Simulation summary

Task: estimate the hybrid DFT (HSE06) result for SiONH (Cc).
Answer: heat of formation -1.57 eV/atom

Task: estimate the DFT (r2SCAN) result for Zr2Mn3Si (R-3m).
Answer: heat of formation -0.39 eV/atom

Task: estimate the DFT (PBE) result for V5S4 (I4/m).
Answer: heat of formation -0.93 eV/atom

Q: What does DFT (r2SCAN) give for SrCa (Fd-3m)?
A: The heat of formation is 0.03 eV/atom.